Calculated properties

crystal	symmetry	method	result
Sr$_{4}$PCl$_{5}$	Immm	r2SCAN+rVV10	number of 3p electrons per phosphorus atom in filled states 5.0; centroid of the occupied P 3p PDOS (E$_{VBM}$ = 0) -0.50 eV; number of 3p electrons per chlorine atom in filled states 5.8; centroid of the occupied Cl 3p PDOS (E$_{VBM}$ = 0) -4.32 eV
Cs2TlRh3F12	R-3m	DFT (r2SCAN)	number of 4d electrons per rhodium atom in filled states 7.1; centroid of the occupied Rh 4d PDOS (E$_{VBM}$ = 0) -2.24 eV; number of 2p electrons per fluorine atom in filled states 5.6; centroid of the occupied F 2p PDOS (E$_{VBM}$ = 0) -4.52 eV
Cr$_{2}$MnAuN	Pmm2	DFT (r2SCAN)	number of 3d electrons per chromium atom in filled states 4.9; barycentre of the filled part of the Cr 3d band referenced to the Fermi energy -2.28 eV; number of 3d electrons per manganese atom in filled states 5.4; barycentre of the filled part of the Mn 3d band referenced to the Fermi energy -3.39 eV; number of 5d electrons per gold atom in filled states 9.6; barycentre of the filled part of the Au 5d band referenced to the Fermi energy -5.25 eV
Ta2N	P-31m	DFT (r2SCAN)	number of 5d electrons per tantalum atom in filled states 3.7; barycentre of the filled part of the Ta 5d band referenced to the Fermi energy -3.34 eV; number of 2p electrons per nitrogen atom in filled states 4.1; barycentre of the filled part of the N 2p band referenced to the Fermi energy -6.96 eV
CeUZn$_{2}$Sb$_{2}$O$_{2}$	P4mm	DFT (r2SCAN)	number of 5p electrons per antimony atom in filled states 4.3; barycentre of the filled part of the Sb 5p band referenced to the Fermi energy -3.41 eV; number of 2p electrons per oxygen atom in filled states 4.7; barycentre of the filled part of the O 2p band referenced to the Fermi energy -5.52 eV
La$_{3}$Zn$_{2}$In	P4/mmm	DFT (r2SCAN)	number of 5d electrons per lanthanum atom in filled states 2.5; barycentre of the filled part of the La 5d band referenced to the Fermi energy -1.55 eV; number of 4f electrons per lanthanum atom in filled states 0.1; barycentre of the filled part of the La 4f band referenced to the Fermi energy -0.91 eV; number of 3d electrons per zinc atom in filled states 9.9; barycentre of the filled part of the Zn 3d band referenced to the Fermi energy -7.15 eV
KCu$_{4}$F$_{8}$	C2/m	r2SCAN+U	number of 3p electrons per potassium atom in filled states 6.0; barycentre of the filled part of the K 3p band referenced to the Fermi energy -13.60 eV; number of 3d electrons per copper atom in filled states 9.3; barycentre of the filled part of the Cu 3d band referenced to the Fermi energy -4.33 eV; number of 2p electrons per fluorine atom in filled states 5.7; barycentre of the filled part of the F 2p band referenced to the Fermi energy -5.88 eV
Na$_{2}$MnSnCl$_{6}$	R3	r2SCAN+U+rVV10	number of 3d electrons per manganese atom in filled states 5.2; centroid of the occupied Mn 3d PDOS (E$_{VBM}$ = 0) -3.29 eV; number of 5s electrons per tin atom in filled states 1.9; centroid of the occupied Sn 5s PDOS (E$_{VBM}$ = 0) -4.60 eV; number of 5p electrons per tin atom in filled states 1.3; number of 3p electrons per chlorine atom in filled states 5.6